Calculations on gaseous IBr (name: iodine monobromide) with G0W0@ωB97X-D3(BJ)//ωB97X-D3(BJ) (remark: not checked against measurements) yield a binding energy of occupied level 4 (counted from the highest, with levels of like energy grouped) of 21.4 eV and a binding energy of occupied level 5 (counted from the highest, with levels of like energy grouped) of 25.3 eV.